Relaxed structures from a DFT study of these cases:
- a C dangling bond (backed by three Si) with added SH near the interface of Al2O3 on 4H-SiC(0001)
- a C dangling bond (backed by three Si) near the interface of Al2O3 on 4H-SiC(0001)

They can include metastable forms and reference structures, such as a clean host or a free molecule. Learned potentials proposed many of the starting structures, and made any amorphous part.

A periodic cell (Al50C75H4O81SSi75, charge -2), relaxed in r2SCAN:
286
Lattice="11.0974 0 0 -0.4268 11.0892 0 0.2194 0.2714 24.2736" pbc="T T T"
C 8.161 0.791 0.159
C 7.305 3.745 0.224
C 4.275 4.459 0.226
C 6.511 6.673 0.199
C 5.585 9.647 0.198
C 0.073 0.131 0.304
C 10.359 3.082 0.304
C 0.477 8.273 0.263
C 8.7 8.956 0.26
C 5.167 1.544 0.362
C 1.417 5.275 0.38
C 9.533 6.031 0.435
C 3.452 7.563 0.355
C 2.61 10.522 0.365
C 2.197 2.36 0.525
Si 6.49 0.284 0.812
Si 8.6 2.523 0.801
Si 7.823 5.482 0.837
Si 4.767 6.213 0.77
Si 6.91 8.417 0.763
Si 5.618 3.3 0.857
Si 10.742 4.806 0.931
Si 1.737 7.054 0.915
Si 0.889 9.945 0.928
Si 9 10.715 0.855
Si 0.455 1.862 0.984
Si 9.924 7.686 0.971
Si 3.946 9.246 0.954
Si 3.507 1.112 1.056
Si 2.668 4.085 1.116
C 8.616 2.547 2.749
C 4.76 6.256 2.728
C 6.928 8.464 2.711
C 6.478 0.323 2.753
C 5.616 3.296 2.782
C 10.779 4.767 2.843
C 7.755 5.497 2.775
C 1.77 7.007 2.819
C 3.914 9.24 2.827
C 0.933 9.968 2.819
C 9.045 10.699 2.772
C 3.493 1.089 2.896
C 0.5 1.821 2.858
C 2.648 4.05 2.938
C 9.904 7.757 2.858
Si 9.875 1.329 3.42
Si 6.91 2.059 3.374
Si 9.04 4.275 3.393
Si 6.053 5.024 3.383
Si 3.072 5.797 3.443
Si 0.07 6.502 3.448
Si 8.188 7.226 3.388
Si 5.213 7.975 3.365
Si 2.205 8.727 3.436
Si 10.313 9.472 3.432
Si 7.335 10.188 3.373
Si 4.368 10.941 3.449
Si 1.774 0.589 3.464
Si 3.944 2.818 3.482
Si 0.923 3.547 3.486
C 1.781 0.584 5.349
C 9.884 1.327 5.324
C 6.902 2.058 5.294
C 9.036 4.276 5.308
C 6.043 5.024 5.299
C 3.068 5.776 5.338
C 0.077 6.499 5.342
C 8.178 7.238 5.3
C 5.2 7.976 5.287
C 2.208 8.72 5.333
C 10.32 9.472 5.328
C 7.331 10.188 5.289
C 4.349 10.934 5.337
C 3.926 2.804 5.362
C 0.931 3.538 5.367
Si 6.485 0.333 5.921
Si 8.601 2.557 5.925
Si 5.638 3.301 5.931
Si 10.739 4.772 5.945
Si 7.755 5.513 5.912
Si 4.777 6.257 5.931
Si 9.886 7.737 5.922
Si 6.903 8.466 5.916
Si 3.922 9.205 5.934
Si 0.927 9.947 5.949
Si 9.031 10.691 5.928
Si 3.492 1.075 5.951
Si 0.497 1.813 5.952
Si 2.641 4.041 5.953
Si 1.781 6.993 5.951
C 6.471 0.327 7.812
C 3.487 1.073 7.833
C 0.501 1.806 7.838
C 8.594 2.553 7.822
C 5.635 3.301 7.823
C 2.639 4.033 7.842
C 10.739 4.765 7.834
C 7.759 5.515 7.807
C 4.772 6.253 7.826
C 1.781 6.979 7.84
C 9.885 7.735 7.809
C 6.894 8.465 7.812
C 3.914 9.202 7.833
C 0.93 9.934 7.834
C 9.028 10.689 7.817
Si 8.164 0.822 8.439
Si 5.201 1.571 8.432
Si 10.305 3.033 8.439
Si 9.461 6.014 8.44
Si 8.599 8.96 8.438
Si 10.744 11.162 8.443
Si 2.213 2.306 8.457
Si 7.334 3.808 8.457
Si 4.35 4.527 8.45
Si 1.35 5.253 8.463
Si 6.483 6.737 8.453
Si 3.488 7.477 8.46
Si 0.494 8.206 8.451
Si 5.622 9.692 8.461
Si 2.633 10.439 8.46
C 8.139 0.812 10.336
C 5.194 1.579 10.304
C 10.29 3.013 10.32
C 9.476 6.023 10.312
C 6.485 6.727 10.341
C 0.501 8.19 10.344
C 8.592 8.963 10.316
C 10.745 11.145 10.327
C 2.215 2.308 10.369
C 7.336 3.822 10.375
C 4.345 4.517 10.35
C 1.347 5.232 10.369
C 3.476 7.468 10.36
C 5.609 9.685 10.37
C 2.629 10.447 10.364
Si 0.491 1.79 10.909
Si 8.573 2.531 10.891
Si 5.634 3.293 10.932
Si 10.709 4.751 10.941
Si 9.876 7.743 10.946
Si 0.923 9.908 10.949
Si 9.013 10.681 10.902
Si 6.426 0.327 10.976
Si 3.504 1.088 10.956
Si 2.64 4.031 10.954
Si 7.804 5.561 11.021
Si 4.784 6.247 10.955
Si 1.768 6.947 10.962
Si 6.893 8.446 10.993
Si 3.901 9.19 10.957
H 0.516 1.745 12.384
H 4.756 6.222 12.447
O 10.602 4.67 12.523
O 9.077 10.757 12.536
O 6.204 0.402 12.611
O 3.637 1.167 12.632
O 8.451 2.475 12.553
O 5.604 3.212 12.606
O 2.782 4.038 12.64
O 1.831 6.896 12.623
O 9.766 7.902 12.597
O 6.923 8.292 12.589
O 3.796 9.277 12.605
O 0.894 9.712 12.595
O 8.024 5.704 12.652
Al 8.136 7.424 13.528
Al 4.267 10.851 13.465
Al 3.999 2.907 13.575
Al 9.346 4.115 13.63
Al 9.571 1.061 13.748
Al 6.9 2.365 13.729
Al 1.99 8.482 13.673
Al 10.177 9.447 13.663
Al 2.549 5.423 13.945
O 10.324 2.635 14.14
O 10.501 11.138 14.386
O 7.96 1.052 14.581
O 5.112 1.928 14.629
O 7.719 3.778 14.561
O 8.693 8.933 14.553
O 2.707 10.15 14.559
O 2.868 7.077 14.717
O 0.449 8.717 14.731
O 2.05 1.727 14.837
O 3.928 4.394 14.755
Al 1.124 11.098 14.818
O 1.252 4.571 14.959
O 9.755 5.244 14.994
Al 0.706 2.831 15.053
O 5.164 10.429 15.073
O 7.63 6.818 15.187
Al 7.937 5.128 15.697
Al 6.647 11.221 15.737
Al 0.095 5.496 15.976
Al 3.828 9.605 16.009
Al 8.108 8.44 16.134
Al 4.701 1.417 16.258
Al 4.431 4.403 16.453
Al 2.827 7.158 16.477
O 0.632 10.67 16.539
O 10.993 2.395 16.635
O 0.956 6.885 16.617
Al 0.369 8.611 16.55
O 6.218 4.35 16.79
O 4.516 8.008 16.75
O 2.3 8.873 16.773
O 7.37 10.047 16.795
O 6.362 1.396 16.862
O 3.485 11.105 16.97
O 3.987 2.786 17.148
O 9.681 8.419 17.065
O 8.919 5.108 17.253
O 3.221 5.543 17.282
Al 0.293 0.92 17.494
O 0.32 4.703 17.619
O 7.241 7.556 17.573
Al 6.829 2.895 17.785
Al 10.038 3.562 17.776
Al 1.956 10.407 17.807
O 8.539 2.66 18.062
Al 8.646 6.613 18.125
Al 5.595 7.823 18.141
O 1.871 1.04 18.341
Al 1.821 5.194 18.431
O 9.749 11.16 18.422
Al 3.208 2.141 18.601
O 0.589 9.105 18.566
Al 7.105 10.307 18.571
O 5.521 9.509 18.828
Al 9.902 9.169 18.923
O 2.279 3.561 19.193
O 7.463 0.777 19.326
O 10.605 2.588 19.275
O 9.838 7.294 19.269
O 2.786 9.88 19.255
Al 9.182 1.329 19.354
O 6.028 3.494 19.378
O 5.218 6.572 19.427
O 4.525 1.225 19.502
O 7.859 5.795 19.508
O 8.204 9.367 19.505
O 1.55 6.413 19.709
Al 4.329 10.514 19.676
Al 6.304 5.19 19.898
Al 1.707 8.509 19.878
Al 0.968 2.84 20.178
Al 5.503 2.278 20.627
Al 8.988 6.64 20.607
O 3.098 8.059 20.847
O 10.253 9.468 20.877
O 9.627 0.613 21.027
O 1.5 1.335 21.003
Al 4.359 6.926 21.028
Al 8.499 9.481 21.336
O 0.7 4.07 21.402
O 3.467 5.422 21.363
O 4.459 10.281 21.417
Al 1.584 5.77 21.477
Al -0.219 11.141 21.455
O 4.063 2.687 21.614
O 8.066 7.75 21.563
O 1.315 9.544 21.55
O 6.349 5.162 21.692
O 6.777 2.184 21.825
O 5.611 7.847 21.893
O 0.263 6.993 22.043
O 7.164 10.459 21.96
Al 2.991 9.423 22.14
Al 2.807 1.487 22.249
O 9.091 2.672 22.198
S 9.171 5.276 22.182
Al 8.29 1.066 22.332
Al 7.557 3.735 22.49
Al 6.898 6.774 22.524
Al 5.729 9.595 22.497
Al 10.522 3.575 22.645
Al 0.032 8.716 22.627
Al 3.577 4.262 22.746
H 10.903 6.567 22.832
O 0.449 0.51 23.13
O 9.404 9.291 23.101
O 2.818 11.045 23.124
O 2.003 5.377 23.228
O 3.498 8.178 23.237
O 2.461 2.808 23.335
H 5.328 1.807 23.544

A periodic cell (Al50C75H4O81SSi75, charge -1, net moment 1 μB), relaxed in r2SCAN:
286
Lattice="11.0974 0 0 -0.4268 11.0892 0 0.2194 0.2714 24.2736" pbc="T T T"
C 8.162 0.822 0.117
C 10.334 3.067 0.242
C 7.269 3.757 0.248
C 4.245 4.471 0.235
C 6.467 6.677 0.238
C 0.434 8.249 0.243
C 5.569 9.659 0.207
C 0.043 0.055 0.299
C 1.378 5.282 0.344
C 8.642 8.921 0.265
C 5.142 1.55 0.366
C 3.403 7.585 0.356
C 2.589 10.531 0.386
C 2.179 2.362 0.503
C 9.442 5.982 0.605
Si 6.478 0.301 0.803
Si 8.587 2.531 0.8
Si 4.713 6.227 0.785
Si 6.866 8.42 0.809
Si 8.963 10.701 0.848
Si 0.434 1.831 0.907
Si 5.574 3.3 0.878
Si 10.745 4.743 0.949
Si 7.705 5.459 0.919
Si 1.701 7.049 0.916
Si 9.893 7.715 0.987
Si 3.922 9.255 0.964
Si 0.878 9.919 0.955
Si 3.483 1.115 1.069
Si 2.632 4.084 1.107
C 6.462 0.323 2.746
C 8.594 2.542 2.742
C 4.722 6.253 2.738
C 6.892 8.455 2.736
C 0.471 1.792 2.807
C 5.586 3.291 2.791
C 10.752 4.753 2.84
C 7.712 5.486 2.817
C 1.74 6.997 2.819
C 3.892 9.237 2.835
C 0.912 9.943 2.83
C 9.009 10.678 2.764
C 3.468 1.086 2.901
C 2.616 4.043 2.928
C 9.874 7.73 2.86
Si 9.851 1.312 3.409
Si 6.886 2.053 3.38
Si 9.011 4.259 3.41
Si 6.005 5.016 3.414
Si 8.152 7.22 3.414
Si 5.179 7.969 3.389
Si 10.287 9.457 3.437
Si 7.305 10.181 3.388
Si 1.749 0.574 3.46
Si 3.913 2.81 3.49
Si 0.899 3.517 3.476
Si 3.038 5.787 3.453
Si 0.052 6.488 3.461
Si 2.187 8.712 3.451
Si 4.347 10.938 3.454
C 1.758 0.57 5.344
C 9.865 1.311 5.313
C 6.881 2.048 5.296
C 9.015 4.263 5.314
C 6.015 5.013 5.315
C 3.043 5.762 5.344
C 0.054 6.483 5.347
C 8.156 7.227 5.313
C 5.176 7.963 5.301
C 2.189 8.704 5.34
C 10.296 9.454 5.328
C 7.308 10.177 5.296
C 4.33 10.925 5.339
C 3.903 2.794 5.364
C 0.907 3.517 5.356
Si 6.464 0.322 5.933
Si 8.582 2.541 5.93
Si 5.615 3.287 5.943
Si 7.732 5.5 5.926
Si 4.751 6.246 5.948
Si 9.865 7.722 5.937
Si 6.88 8.456 5.932
Si 3.902 9.195 5.947
Si 9.009 10.677 5.934
Si 3.47 1.063 5.955
Si 0.475 1.795 5.955
Si 2.617 4.027 5.959
Si 10.719 4.755 5.953
Si 1.76 6.979 5.963
Si 0.907 9.932 5.955
C 6.455 0.312 7.819
C 3.47 1.058 7.836
C 0.486 1.789 7.838
C 8.579 2.536 7.824
C 5.619 3.284 7.829
C 2.621 4.017 7.844
C 10.724 4.749 7.837
C 7.743 5.501 7.814
C 4.755 6.239 7.836
C 1.764 6.965 7.847
C 9.871 7.721 7.817
C 6.878 8.451 7.822
C 3.897 9.189 7.842
C 0.914 9.919 7.838
C 9.013 10.674 7.821
Si 8.15 0.806 8.449
Si 5.185 1.554 8.441
Si 10.29 3.015 8.444
Si 9.446 5.999 8.449
Si 8.584 8.945 8.45
Si 2.197 2.289 8.463
Si 7.321 3.792 8.463
Si 4.335 4.51 8.457
Si 1.336 5.238 8.471
Si 6.467 6.723 8.466
Si 3.472 7.463 8.471
Si 0.479 8.191 8.464
Si 5.607 9.677 8.473
Si 2.617 10.425 8.47
Si 10.729 11.146 8.451
C 8.13 0.795 10.345
C 5.186 1.561 10.31
C 10.281 2.995 10.322
C 9.466 6.008 10.318
C 8.582 8.947 10.327
C 10.736 11.128 10.334
C 2.207 2.289 10.373
C 7.33 3.806 10.376
C 4.337 4.499 10.352
C 1.339 5.215 10.374
C 6.474 6.713 10.353
C 3.464 7.451 10.367
C 0.491 8.174 10.356
C 5.599 9.666 10.379
C 2.619 10.431 10.373
Si 0.482 1.773 10.915
Si 8.566 2.516 10.899
Si 5.631 3.276 10.932
Si 10.701 4.734 10.941
Si 9.005 10.664 10.915
Si 6.418 0.307 10.985
Si 3.497 1.072 10.967
Si 2.634 4.012 10.959
Si 7.795 5.546 11.032
Si 4.773 6.229 10.962
Si 1.759 6.929 10.974
Si 9.867 7.727 10.959
Si 6.885 8.43 11.011
Si 3.89 9.172 10.965
Si 0.915 9.892 10.963
H 0.51 1.726 12.389
O 10.599 4.653 12.521
H 4.742 6.202 12.454
O 9.078 10.734 12.55
O 6.2 0.365 12.617
O 3.644 1.152 12.644
O 8.45 2.466 12.56
O 5.621 3.197 12.603
O 2.792 4.015 12.639
O 1.835 6.876 12.634
O 9.761 7.887 12.611
O 6.929 8.283 12.609
O 3.785 9.253 12.614
O 0.894 9.693 12.609
O 8.012 5.694 12.661
Al 8.136 7.402 13.548
Al 4.268 10.825 13.472
Al 4.029 2.894 13.565
Al 9.356 4.088 13.632
Al 6.915 2.359 13.748
Al 2.012 8.462 13.682
Al 10.183 9.423 13.678
Al 9.585 1.038 13.76
Al 2.577 5.407 13.942
O 10.339 2.612 14.134
O 10.501 11.109 14.406
O 7.974 1.03 14.59
O 5.151 1.931 14.634
O 7.743 3.763 14.582
O 8.719 8.899 14.601
O 2.72 10.124 14.579
O 3.968 4.375 14.731
O 2.898 7.067 14.723
O 0.462 8.708 14.751
Al 1.122 11.051 14.84
O 2.056 1.676 14.863
O 1.277 4.541 14.933
Al 0.726 2.798 15.044
O 9.772 5.233 14.976
O 5.168 10.434 15.1
O 7.631 6.799 15.218
Al 7.98 5.115 15.72
Al 6.681 11.185 15.747
Al 0.123 5.471 15.949
Al 3.834 9.593 16.031
Al 4.741 1.375 16.245
Al 8.12 8.388 16.173
Al 4.497 4.367 16.417
Al 2.859 7.136 16.487
O 10.996 2.351 16.618
O 0.981 6.856 16.6
Al 0.392 8.566 16.568
O 0.62 10.622 16.571
O 6.277 4.328 16.802
O 4.546 8.016 16.782
O 2.307 8.847 16.8
O 7.4 10.018 16.828
O 6.396 1.357 16.883
O 3.488 11.097 16.987
O 4.037 2.756 17.131
O 3.304 5.505 17.224
O 9.69 8.296 17.157
O 9.03 5.139 17.253
Al 0.307 0.902 17.505
O 0.412 4.639 17.557
O 7.291 7.508 17.643
Al 10.091 3.563 17.745
Al 6.862 2.869 17.79
Al 1.961 10.376 17.824
O 8.577 2.676 18.053
Al 8.772 6.635 18.161
Al 5.644 7.838 18.159
O 1.876 1.004 18.371
Al 1.929 5.091 18.352
O 9.767 11.169 18.476
Al 3.24 2.086 18.565
O 0.583 9.095 18.641
Al 7.136 10.345 18.601
O 5.562 9.522 18.866
Al 9.911 9.202 18.987
O 10.661 2.623 19.242
O 2.355 3.504 19.183
O 2.81 9.882 19.255
O 7.504 0.822 19.363
Al 9.221 1.404 19.357
O 6.057 3.488 19.391
O 4.547 1.222 19.519
O 7.97 5.63 19.502
O 5.303 6.593 19.474
O 9.851 7.288 19.465
O 8.22 9.386 19.537
O 1.74 6.265 19.604
Al 4.341 10.513 19.681
Al 6.356 5.177 19.885
Al 1.671 8.606 20.017
Al 0.998 2.905 20.174
Al 5.537 2.273 20.623
Al 8.902 6.491 20.696
H -0.063 7.246 20.763
O 3.119 8.133 20.87
Al 4.365 6.999 21.001
O 10.211 9.58 20.954
O 9.712 0.869 21.072
O 1.5 1.455 21.102
O 0.685 4.178 21.337
O 3.563 5.474 21.403
Al 1.67 5.832 21.377
O 0.627 7.45 21.435
Al 8.455 9.383 21.377
O 4.479 10.354 21.44
Al -0.178 11.238 21.406
O 7.903 7.685 21.452
O 1.366 9.814 21.488
O 4.12 2.742 21.623
O 6.546 5.172 21.708
O 6.765 2.198 21.875
O 5.545 7.892 21.979
O 7.215 10.504 21.954
O 9.002 3.02 22.051
Al 2.905 1.545 22.233
Al 2.997 9.512 22.154
Al 8.32 1.185 22.276
Al 7.478 3.796 22.55
Al 5.751 9.672 22.505
Al 10.482 3.81 22.586
S 9.59 5.83 22.612
Al 6.83 6.823 22.573
Al 0.018 8.955 22.625
Al 3.568 4.304 22.755
O 9.272 9.078 23.109
O -0.08 11.085 23.141
O 1.956 5.449 23.181
O 2.822 11.113 23.163
O 2.465 2.844 23.317
O 3.403 8.24 23.262
H 5.306 1.825 23.549

A periodic cell (Al50C75H4O81SSi75), relaxed in r2SCAN:
286
Lattice="11.0974 0 0 -0.4268 11.0892 0 0.2194 0.2714 24.2736" pbc="T T T"
C 8.178 0.823 0.106
C 10.328 3.128 0.166
C 7.306 3.783 0.171
C 4.276 4.495 0.185
C 6.46 6.698 0.217
C 0.44 8.29 0.239
C 5.573 9.673 0.199
C 0.049 0.09 0.269
C 5.174 1.568 0.334
C 1.321 5.286 0.339
C 3.42 7.607 0.34
C 8.646 8.943 0.269
C 2.225 2.39 0.389
C 2.606 10.555 0.358
C 9.445 6.025 0.507
Si 6.484 0.307 0.804
Si 0.463 1.87 0.82
Si 8.607 2.555 0.755
Si 5.601 3.319 0.843
Si 4.717 6.246 0.781
Si 6.869 8.443 0.805
Si 7.691 5.481 0.888
Si 1.711 7.071 0.888
Si 0.894 9.963 0.936
Si 8.989 10.718 0.857
Si 3.5 1.139 1.031
Si 2.64 4.108 1.02
Si 10.731 4.752 1.047
Si 9.903 7.796 1.04
Si 3.925 9.277 0.961
C 6.473 0.336 2.731
C 0.492 1.824 2.741
C 8.606 2.558 2.7
C 4.731 6.267 2.72
C 6.898 8.47 2.726
C 5.609 3.311 2.752
C 7.736 5.506 2.776
C 1.749 7.005 2.79
C 3.898 9.254 2.824
C 0.921 9.966 2.812
C 9.02 10.694 2.757
C 3.483 1.107 2.865
C 2.626 4.059 2.863
C 10.739 4.767 2.877
C 9.884 7.747 2.873
Si 1.762 0.6 3.432
Si 9.872 1.335 3.379
Si 6.9 2.066 3.361
Si 9.005 4.266 3.417
Si 6.019 5.034 3.392
Si 3.046 5.794 3.43
Si 8.155 7.239 3.414
Si 5.183 7.986 3.382
Si 2.194 8.729 3.437
Si 10.303 9.484 3.442
Si 7.314 10.196 3.384
Si 4.352 10.956 3.441
Si 3.923 2.832 3.454
Si 0.92 3.53 3.456
Si 0.067 6.507 3.471
C 1.764 0.59 5.317
C 9.876 1.331 5.285
C 6.89 2.063 5.272
C 3.911 2.813 5.332
C 0.917 3.532 5.333
C 9.013 4.276 5.307
C 6.026 5.03 5.29
C 3.047 5.774 5.32
C 0.062 6.499 5.342
C 8.161 7.239 5.304
C 5.181 7.979 5.287
C 2.193 8.718 5.324
C 10.303 9.471 5.321
C 7.314 10.192 5.285
C 4.334 10.942 5.322
Si 6.468 0.338 5.922
Si 3.476 1.082 5.939
Si 0.483 1.81 5.943
Si 8.587 2.552 5.922
Si 5.622 3.302 5.926
Si 2.626 4.041 5.946
Si 10.725 4.767 5.945
Si 7.735 5.514 5.926
Si 4.756 6.26 5.935
Si 9.87 7.738 5.936
Si 6.883 8.471 5.928
Si 3.905 9.211 5.939
Si 0.915 9.951 5.946
Si 9.016 10.696 5.925
Si 1.769 6.994 5.959
C 6.458 0.328 7.805
C 3.472 1.073 7.818
C 0.488 1.802 7.823
C 8.582 2.547 7.811
C 5.622 3.298 7.811
C 2.623 4.031 7.828
C 10.726 4.761 7.825
C 7.744 5.514 7.807
C 4.756 6.253 7.821
C 1.767 6.979 7.838
C 9.872 7.734 7.81
C 6.88 8.466 7.813
C 3.899 9.205 7.831
C 0.917 9.934 7.826
C 9.016 10.689 7.809
Si 8.151 0.818 8.443
Si 5.186 1.568 8.43
Si 10.292 3.027 8.438
Si 4.336 4.524 8.447
Si 9.448 6.012 8.447
Si 8.585 8.959 8.445
Si 10.731 11.16 8.447
Si 2.199 2.303 8.452
Si 7.323 3.804 8.457
Si 1.336 5.251 8.464
Si 6.467 6.738 8.461
Si 3.474 7.478 8.467
Si 0.481 8.206 8.459
Si 5.609 9.694 8.467
Si 2.618 10.441 8.465
C 8.13 0.804 10.336
C 5.183 1.574 10.3
C 10.28 3.005 10.314
C 4.336 4.512 10.34
C 9.463 6.019 10.318
C 6.471 6.727 10.344
C 0.485 8.185 10.349
C 8.58 8.958 10.32
C 10.735 11.138 10.332
C 2.204 2.301 10.358
C 7.332 3.815 10.37
C 1.333 5.226 10.366
C 3.463 7.468 10.364
C 5.6 9.684 10.371
C 2.615 10.444 10.369
Si 0.482 1.785 10.912
Si 8.567 2.522 10.898
Si 5.63 3.289 10.921
Si 2.63 4.024 10.946
Si 10.695 4.742 10.944
Si 9.003 10.672 10.914
Si 6.417 0.325 10.983
Si 3.493 1.086 10.96
Si 7.788 5.558 11.03
Si 4.77 6.243 10.957
Si 1.753 6.942 10.968
Si 9.861 7.738 10.962
Si 6.882 8.445 11.006
Si 3.893 9.192 10.966
Si 0.912 9.899 10.97
H 0.513 1.743 12.387
H 4.742 6.211 12.448
O 10.579 4.647 12.524
O 9.064 10.729 12.55
O 6.204 0.407 12.621
O 3.636 1.174 12.639
O 8.452 2.448 12.56
O 5.623 3.206 12.591
O 2.778 4.02 12.624
O 1.809 6.882 12.627
O 9.739 7.895 12.616
O 6.92 8.304 12.605
O 3.808 9.291 12.609
O 0.882 9.681 12.613
O 7.987 5.71 12.658
Al 4.042 2.911 13.54
Al 4.258 10.851 13.478
Al 9.358 4.059 13.648
Al 8.105 7.403 13.553
Al 6.9 2.316 13.733
Al 1.961 8.452 13.7
Al 10.142 9.415 13.697
Al 9.565 1.023 13.771
Al 2.542 5.389 13.942
O 10.332 2.591 14.153
O 10.462 11.088 14.427
O 7.96 1.002 14.61
O 5.137 1.931 14.625
O 7.732 3.732 14.575
O 8.692 8.882 14.64
O 2.687 10.103 14.586
O 3.944 4.368 14.707
O 2.854 7.053 14.718
O 0.424 8.716 14.779
O 2.012 1.618 14.93
Al 1.07 11.003 14.897
O 1.258 4.504 14.956
O 9.752 5.215 15
Al 0.703 2.756 15.09
O 5.131 10.471 15.139
O 7.601 6.783 15.218
Al 7.948 5.1 15.698
Al 6.683 11.161 15.79
Al 0.108 5.443 15.962
Al 3.781 9.595 16.041
Al 4.726 1.336 16.23
Al 8.102 8.338 16.215
Al 4.453 4.345 16.39
Al 2.824 7.133 16.479
O 0.958 6.831 16.605
Al 0.34 8.537 16.613
O 0.523 10.587 16.637
O 10.942 2.33 16.662
O 6.235 4.345 16.755
O 4.501 8.018 16.779
O 2.253 8.839 16.797
O 6.384 1.35 16.9
O 7.381 9.99 16.895
O 3.427 11.094 17.004
O 4.024 2.73 17.112
O 3.281 5.491 17.19
O 9.645 8.224 17.226
O 8.939 5.051 17.269
Al 0.203 0.869 17.572
O 0.366 4.642 17.6
Al 6.837 2.914 17.702
O 7.239 7.429 17.657
Al 10.039 3.541 17.765
Al 1.895 10.35 17.851
O 8.514 2.63 18.119
Al 5.601 7.803 18.145
Al 8.65 6.499 18.247
Al 1.92 5.111 18.332
O 1.812 0.988 18.412
Al 3.232 2.046 18.547
O 9.596 11.233 18.55
O 0.517 8.988 18.663
Al 7.162 10.297 18.689
O 5.562 9.471 18.887
Al 9.883 8.898 19.086
O 2.375 3.511 19.158
O 2.758 9.781 19.231
O 10.611 2.657 19.289
O 6.069 3.401 19.335
Al 9.156 1.466 19.442
O 5.241 6.516 19.446
O 4.541 1.14 19.477
O 1.89 6.387 19.533
O 9.791 7.044 19.534
O 7.368 0.788 19.562
O 7.882 5.502 19.553
O 8.176 9.212 19.606
Al 4.279 10.43 19.636
Al 6.261 5.085 19.872
Al 1.631 8.359 19.982
Al 0.996 2.943 20.135
Al 5.884 1.988 20.445
Al 9.01 6.056 20.803
O 3.163 8.164 20.872
Al 4.357 6.986 20.958
O 10.152 9.592 20.966
O 1.525 1.53 21.115
O 0.691 4.369 21.117
O 9.694 1.071 21.208
Al 1.702 5.932 21.34
Al 8.454 9.11 21.431
O 4.48 10.377 21.414
Al -0.17 11.277 21.402
O 3.537 5.498 21.529
O 0.759 7.486 21.468
O 1.344 9.894 21.456
O 4.441 2.603 21.59
O 8.063 7.328 21.598
O 9.11 4.439 21.742
O 6.372 5.102 21.735
O 7.164 2.234 21.788
O 5.604 7.888 21.864
O 7.229 10.314 21.965
Al 3.047 1.508 22.124
Al 2.961 9.523 22.099
Al 8.301 0.881 22.351
Al 7.562 3.866 22.459
Al 0.086 8.943 22.504
Al 5.678 9.611 22.506
Al 3.937 4.131 22.622
Al 10.859 4.265 22.647
Al 6.722 6.752 22.562
S 10.173 6.394 23.088
O 9.28 9.073 23.126
O -0.12 11.113 23.131
O 2.847 11.108 23.141
O 2.677 2.843 23.208
O 1.52 5.21 23.174
O 3.511 8.303 23.24
H 0.226 7.02 23.39
H 5.347 1.819 23.515
